Computed values

HSE06+SOC gives conduction-band electrons in L-antimony(III) oxyfluoride a thermoelectric power (TEP) at 600 K with doping of 1e+18 per cubic centimetre of -637 uV/K, a thermoelectric power (TEP) at 600 K with doping of 1e+19 per cubic centimetre of -439 uV/K, a thermoelectric power (TEP) at 600 K with doping of 1e+20 per cubic centimetre of -248 uV/K and a thermoelectric power (TEP) at 600 K with doping of 1e+21 per cubic centimetre of -100 uV/K. r²SCAN+SOC predicts that conduction-band electrons in Rb2Pd3S4 (space group Fmmm) (remark: The undoped crystal's own electrons and holes change the coefficient by 10 μV/K or more up to 10¹⁸ per cm³ at 900 K, and the second set's often at heavier doping and lower temperature too. Those values hang on the gap, and on giving electrons and holes the same relaxation time. r2SCAN usually makes a gap too narrow. HSE06 gives these bands a gap of 2.20 eV) has a thermoelectric power (TEP) at 600 K with doping of 1e+18 per cubic centimetre of -715 uV/K, a thermoelectric power (TEP) at 600 K with doping of 1e+19 per cubic centimetre of -516 uV/K, a thermoelectric power (TEP) at 600 K with doping of 1e+20 per cubic centimetre of -320 uV/K and a thermoelectric power (TEP) at 600 K with doping of 1e+21 per cubic centimetre of -131 uV/K. HSE06+SOC predicts that electrons in C10H14CuIS2 (space group C2/m) has a thermoelectric power (TEP) at 600 K with doping of 1e+18 per cubic centimetre of -701 uV/K, a thermoelectric power (TEP) at 600 K with doping of 1e+19 per cubic centimetre of -502 uV/K, a thermoelectric power (TEP) at 600 K with doping of 1e+20 per cubic centimetre of -304 uV/K and a thermoelectric power (TEP) at 600 K with doping of 1e+21 per cubic centimetre of -106 uV/K. HSE06+SOC predicts that conduction-band electrons in cubic zirconium tungstate (space group P213) has a thermoelectric power (TEP) at 600 K with doping of 1e+18 per cubic centimetre of -759 uV/K, a thermoelectric power (TEP) at 600 K with doping of 1e+19 per cubic centimetre of -560 uV/K, a thermoelectric power (TEP) at 600 K with doping of 1e+20 per cubic centimetre of -361 uV/K and a thermoelectric power (TEP) at 600 K with doping of 1e+21 per cubic centimetre of -155 uV/K. r²SCAN+SOC gives valence-band holes in BaBi2O4 (space group C2/m) a thermoelectric power (TEP) at 600 K with doping of 1e+18 per cubic centimetre of 752 uV/K, a thermoelectric power (TEP) at 600 K with doping of 1e+19 per cubic centimetre of 554 uV/K, a thermoelectric power (TEP) at 600 K with doping of 1e+20 per cubic centimetre of 356 uV/K and a thermoelectric power (TEP) at 600 K with doping of 1e+21 per cubic centimetre of 160 uV/K. r²SCAN+SOC gives holes in BiZnInS4 (space group Imma) (remark: The undoped crystal's own electrons and holes change the coefficient by 10 μV/K or more up to 10¹⁹ per cm³ at 900 K, and the second set's often at heavier doping and lower temperature too. Those values hang on the gap, and on giving electrons and holes the same relaxation time. r2SCAN usually makes a gap too narrow. HSE06 gives these bands a gap of 1.20 eV) a thermoelectric power (TEP) at 600 K with doping of 1e+18 per cubic centimetre of 724 uV/K, a thermoelectric power (TEP) at 600 K with doping of 1e+19 per cubic centimetre of 531 uV/K, a thermoelectric power (TEP) at 600 K with doping of 1e+20 per cubic centimetre of 334 uV/K and a thermoelectric power (TEP) at 600 K with doping of 1e+21 per cubic centimetre of 144 uV/K. HSE06+SOC gives valence-band holes in Sr2TaN3 (space group C2/c) a thermoelectric power (TEP) at 600 K with doping of 1e+18 per cubic centimetre of 745 uV/K, a thermoelectric power (TEP) at 600 K with doping of 1e+19 per cubic centimetre of 547 uV/K, a thermoelectric power (TEP) at 600 K with doping of 1e+20 per cubic centimetre of 349 uV/K and a thermoelectric power (TEP) at 600 K with doping of 1e+21 per cubic centimetre of 157 uV/K. HSE06+SOC predicts that electrons in Ba4HfO6 (space group R-3c) has a thermoelectric power (TEP) at 600 K with doping of 1e+18 per cubic centimetre of -726 uV/K, a thermoelectric power (TEP) at 600 K with doping of 1e+19 per cubic centimetre of -528 uV/K, a thermoelectric power (TEP) at 600 K with doping of 1e+20 per cubic centimetre of -331 uV/K and a thermoelectric power (TEP) at 600 K with doping of 1e+21 per cubic centimetre of -141 uV/K. r²SCAN+SOC gives valence-band holes in iridium diphosphide (space group P21/c) (remark: The undoped crystal's own electrons and holes change the coefficient by 10 μV/K or more up to 10¹⁹ per cm³ at 900 K, and the second set's often at heavier doping and lower temperature too. Those values hang on the gap, and on giving electrons and holes the same relaxation time. r2SCAN usually makes a gap too narrow. HSE06 gives these bands a gap of 1.17 eV) a thermoelectric power (TEP) at 600 K with doping of 1e+18 per cubic centimetre of 624 uV/K, a thermoelectric power (TEP) at 600 K with doping of 1e+19 per cubic centimetre of 432 uV/K, a thermoelectric power (TEP) at 600 K with doping of 1e+20 per cubic centimetre of 250 uV/K and a thermoelectric power (TEP) at 600 K with doping of 1e+21 per cubic centimetre of 104 uV/K. r²SCAN+SOC gives valence-band holes in SrYAgS3 (space group C2/m) a thermoelectric power (TEP) at 600 K with doping of 1e+18 per cubic centimetre of 580 uV/K, a thermoelectric power (TEP) at 600 K with doping of 1e+19 per cubic centimetre of 382 uV/K, a thermoelectric power (TEP) at 600 K with doping of 1e+20 per cubic centimetre of 186 uV/K and a thermoelectric power (TEP) at 600 K with doping of 1e+21 per cubic centimetre of 24 uV/K. HSE06+SOC predicts that conduction-band electrons in ordered Hf0.5Ti0.5O2 (space group P21212) has a thermoelectric power (TEP) at 600 K with doping of 1e+18 per cubic centimetre of -816 uV/K, a thermoelectric power (TEP) at 600 K with doping of 1e+19 per cubic centimetre of -618 uV/K, a thermoelectric power (TEP) at 600 K with doping of 1e+20 per cubic centimetre of -420 uV/K and a thermoelectric power (TEP) at 600 K with doping of 1e+21 per cubic centimetre of -225 uV/K. HSE06+SOC gives conduction-band electrons in CaLa4Cu6S10 (space group P-1) a thermoelectric power (TEP) at 600 K with doping of 1e+18 per cubic centimetre of -680 uV/K, a thermoelectric power (TEP) at 600 K with doping of 1e+19 per cubic centimetre of -482 uV/K, a thermoelectric power (TEP) at 600 K with doping of 1e+20 per cubic centimetre of -287 uV/K and a thermoelectric power (TEP) at 600 K with doping of 1e+21 per cubic centimetre of -110 uV/K. r²SCAN+SOC gives conduction-band electrons in half-Heusler YNiSb (remark: The undoped crystal's own electrons and holes change the coefficient by 10 μV/K or more up to 10¹⁹ per cm³ at 600 K and up to 10²⁰ at 900 K, and the second set's often at heavier doping and lower temperature too. Those values, of which some even have their sign reversed, hang on the gap, and on giving electrons and holes the same relaxation time. HSE06 gives these bands a gap of 0.39 eV) a thermoelectric power (TEP) at 600 K with doping of 1e+18 per cubic centimetre of -6 uV/K, a thermoelectric power (TEP) at 600 K with doping of 1e+19 per cubic centimetre of -343 uV/K, a thermoelectric power (TEP) at 600 K with doping of 1e+20 per cubic centimetre of -294 uV/K and a thermoelectric power (TEP) at 600 K with doping of 1e+21 per cubic centimetre of -113 uV/K. r²SCAN+SOC predicts that conduction-band electrons in Cs2Se3 (space group Cmc21) (remark: The undoped crystal's own electrons and holes change the coefficient by 10 μV/K or more up to 10¹⁸ per cm³ at 900 K, and the second set's often at heavier doping and lower temperature too. Those values hang on the gap, and on giving electrons and holes the same relaxation time. r2SCAN usually makes a gap too narrow. HSE06 gives these bands a gap of 1.63 eV) has a thermoelectric power (TEP) at 600 K with doping of 1e+18 per cubic centimetre of -553 uV/K, a thermoelectric power (TEP) at 600 K with doping of 1e+19 per cubic centimetre of -356 uV/K, a thermoelectric power (TEP) at 600 K with doping of 1e+20 per cubic centimetre of -172 uV/K and a thermoelectric power (TEP) at 600 K with doping of 1e+21 per cubic centimetre of -42 uV/K. HSE06+SOC gives valence-band holes in strontium hydroxychloride (space group P63mc) (remark: The holes are so heavy that they may hop rather than move in bands, which the calculation assumes) a thermoelectric power (TEP) at 600 K with doping of 1e+18 per cubic centimetre of 863 uV/K, a thermoelectric power (TEP) at 600 K with doping of 1e+19 per cubic centimetre of 665 uV/K, a thermoelectric power (TEP) at 600 K with doping of 1e+20 per cubic centimetre of 467 uV/K and a thermoelectric power (TEP) at 600 K with doping of 1e+21 per cubic centimetre of 274 uV/K. r²SCAN+SOC predicts that valence-band holes in BaBiO(AsO4) (space group P-1) has a thermoelectric power (TEP) at 600 K with doping of 1e+18 per cubic centimetre of 724 uV/K, a thermoelectric power (TEP) at 600 K with doping of 1e+19 per cubic centimetre of 525 uV/K, a thermoelectric power (TEP) at 600 K with doping of 1e+20 per cubic centimetre of 328 uV/K and a thermoelectric power (TEP) at 600 K with doping of 1e+21 per cubic centimetre of 140 uV/K. HSE06+SOC predicts that electrons in GaSnF5 (space group C2/c) has a thermoelectric power (TEP) at 600 K with doping of 1e+18 per cubic centimetre of -613 uV/K, a thermoelectric power (TEP) at 600 K with doping of 1e+19 per cubic centimetre of -416 uV/K, a thermoelectric power (TEP) at 600 K with doping of 1e+20 per cubic centimetre of -227 uV/K and a thermoelectric power (TEP) at 600 K with doping of 1e+21 per cubic centimetre of -97 uV/K. r²SCAN+SOC predicts that valence-band holes in boron thiophosphate (space group I222) has a thermoelectric power (TEP) at 600 K with doping of 1e+18 per cubic centimetre of 721 uV/K, a thermoelectric power (TEP) at 600 K with doping of 1e+19 per cubic centimetre of 522 uV/K, a thermoelectric power (TEP) at 600 K with doping of 1e+20 per cubic centimetre of 325 uV/K and a thermoelectric power (TEP) at 600 K with doping of 1e+21 per cubic centimetre of 136 uV/K. r²SCAN+SOC gives valence-band holes in NaNiIO6 (space group P312) (remark: The holes are so heavy that they may hop rather than move in bands, which the calculation assumes) a thermoelectric power (TEP) at 600 K with doping of 1e+18 per cubic centimetre of 831 uV/K, a thermoelectric power (TEP) at 600 K with doping of 1e+19 per cubic centimetre of 633 uV/K, a thermoelectric power (TEP) at 600 K with doping of 1e+20 per cubic centimetre of 435 uV/K and a thermoelectric power (TEP) at 600 K with doping of 1e+21 per cubic centimetre of 242 uV/K. HSE06+SOC predicts that holes in Li3NbO4 (space group Pmn21) (remark: The holes are so heavy that they may hop rather than move in bands, which the calculation assumes) has a thermoelectric power (TEP) at 600 K with doping of 1e+18 per cubic centimetre of 889 uV/K, a thermoelectric power (TEP) at 600 K with doping of 1e+19 per cubic centimetre of 691 uV/K, a thermoelectric power (TEP) at 600 K with doping of 1e+20 per cubic centimetre of 493 uV/K and a thermoelectric power (TEP) at 600 K with doping of 1e+21 per cubic centimetre of 297 uV/K. r²SCAN+SOC gives valence-band holes in lithium orthoantimonate (space group P2/c) a thermoelectric power (TEP) at 600 K with doping of 1e+18 per cubic centimetre of 836 uV/K, a thermoelectric power (TEP) at 600 K with doping of 1e+19 per cubic centimetre of 638 uV/K, a thermoelectric power (TEP) at 600 K with doping of 1e+20 per cubic centimetre of 440 uV/K and a thermoelectric power (TEP) at 600 K with doping of 1e+21 per cubic centimetre of 244 uV/K. r²SCAN+SOC predicts that holes in Sr2HfSnO6 (space group P21/c) has a thermoelectric power (TEP) at 600 K with doping of 1e+18 per cubic centimetre of 832 uV/K, a thermoelectric power (TEP) at 600 K with doping of 1e+19 per cubic centimetre of 633 uV/K, a thermoelectric power (TEP) at 600 K with doping of 1e+20 per cubic centimetre of 435 uV/K and a thermoelectric power (TEP) at 600 K with doping of 1e+21 per cubic centimetre of 239 uV/K. r²SCAN+SOC predicts that conduction-band electrons in ordered CdTe0.5Se0.5 (space group P3m1) (remark: The undoped crystal's own electrons and holes change the coefficient by 10 μV/K or more up to 10¹⁸ per cm³ at 900 K, and the second set's often at heavier doping and lower temperature too. Those values hang on the gap, and on giving electrons and holes the same relaxation time. r2SCAN usually makes a gap too narrow. HSE06 gives these bands a gap of 0.78 eV) has a thermoelectric power (TEP) at 600 K with doping of 1e+18 per cubic centimetre of -288 uV/K and a thermoelectric power (TEP) at 600 K with doping of 1e+19 per cubic centimetre of -128 uV/K. r²SCAN+SOC gives valence-band holes in yttrium iodide (space group R-3) a thermoelectric power (TEP) at 600 K with doping of 1e+18 per cubic centimetre of 629 uV/K, a thermoelectric power (TEP) at 600 K with doping of 1e+19 per cubic centimetre of 432 uV/K, a thermoelectric power (TEP) at 600 K with doping of 1e+20 per cubic centimetre of 245 uV/K and a thermoelectric power (TEP) at 600 K with doping of 1e+21 per cubic centimetre of 90 uV/K. r²SCAN+SOC gives electrons in SrLaGa3O7 (space group Cmm2) a thermoelectric power (TEP) at 600 K with doping of 1e+18 per cubic centimetre of -467 uV/K, a thermoelectric power (TEP) at 600 K with doping of 1e+19 per cubic centimetre of -272 uV/K and a thermoelectric power (TEP) at 600 K with doping of 1e+20 per cubic centimetre of -106 uV/K. r²SCAN+SOC predicts that holes in Ca5Si2N6 (space group C2/m) has a thermoelectric power (TEP) at 600 K with doping of 1e+18 per cubic centimetre of 713 uV/K, a thermoelectric power (TEP) at 600 K with doping of 1e+19 per cubic centimetre of 515 uV/K, a thermoelectric power (TEP) at 600 K with doping of 1e+20 per cubic centimetre of 318 uV/K and a thermoelectric power (TEP) at 600 K with doping of 1e+21 per cubic centimetre of 134 uV/K. HSE06+SOC gives valence-band holes in silver thioarsenate (space group Pmn21) a thermoelectric power (TEP) at 600 K with doping of 1e+18 per cubic centimetre of 674 uV/K, a thermoelectric power (TEP) at 600 K with doping of 1e+19 per cubic centimetre of 476 uV/K, a thermoelectric power (TEP) at 600 K with doping of 1e+20 per cubic centimetre of 286 uV/K and a thermoelectric power (TEP) at 600 K with doping of 1e+21 per cubic centimetre of 127 uV/K. r²SCAN+SOC predicts that conduction-band electrons in Ag2ZnSiTe4 (space group I-42m) (remark: The undoped crystal's own electrons and holes change the coefficient by 10 μV/K or more up to 10¹⁸ per cm³ at 600 K and up to 10¹⁹ at 900 K, and the second set's often at heavier doping and lower temperature too. Those values hang on the gap, and on giving electrons and holes the same relaxation time. r2SCAN usually makes a gap too narrow. HSE06 gives these bands a gap of 0.75 eV) has a thermoelectric power (TEP) at 600 K with doping of 1e+18 per cubic centimetre of -345 uV/K, a thermoelectric power (TEP) at 600 K with doping of 1e+19 per cubic centimetre of -236 uV/K and a thermoelectric power (TEP) at 600 K with doping of 1e+20 per cubic centimetre of -121 uV/K. HSE06+SOC predicts that conduction-band electrons in Bi2OSe2 (space group Cmc21) has a thermoelectric power (TEP) at 600 K with doping of 1e+18 per cubic centimetre of -406 uV/K, a thermoelectric power (TEP) at 600 K with doping of 1e+19 per cubic centimetre of -218 uV/K and a thermoelectric power (TEP) at 600 K with doping of 1e+20 per cubic centimetre of -85 uV/K. r²SCAN+SOC gives electrons in Ag2HgGeTe2Se2 (space group C2) (remark: The undoped crystal's own electrons and holes change the coefficient by 10 μV/K or more up to 10¹⁸ per cm³ at 600 K and up to 10¹⁹ at 900 K, and the second set's often at heavier doping and lower temperature too. Those values hang on the gap, and on giving electrons and holes the same relaxation time. r2SCAN usually makes a gap too narrow. HSE06 gives these bands a gap of 0.46 eV) a thermoelectric power (TEP) at 600 K with doping of 1e+18 per cubic centimetre of -146 uV/K, a thermoelectric power (TEP) at 600 K with doping of 1e+19 per cubic centimetre of -166 uV/K and a thermoelectric power (TEP) at 600 K with doping of 1e+20 per cubic centimetre of -117 uV/K. HSE06+SOC gives holes in C12H24MgO2 (space group P-1) (remark: The holes are so heavy that they may hop rather than move in bands, which the calculation assumes) a thermoelectric power (TEP) at 600 K with doping of 1e+18 per cubic centimetre of 698 uV/K, a thermoelectric power (TEP) at 600 K with doping of 1e+19 per cubic centimetre of 499 uV/K, a thermoelectric power (TEP) at 600 K with doping of 1e+20 per cubic centimetre of 299 uV/K and a thermoelectric power (TEP) at 600 K with doping of 1e+21 per cubic centimetre of 75 uV/K. r²SCAN+SOC gives conduction-band electrons in γ-barium pentafluoroaluminate a thermoelectric power (TEP) at 600 K with doping of 1e+18 per cubic centimetre of -497 uV/K, a thermoelectric power (TEP) at 600 K with doping of 1e+19 per cubic centimetre of -302 uV/K and a thermoelectric power (TEP) at 600 K with doping of 1e+20 per cubic centimetre of -126 uV/K.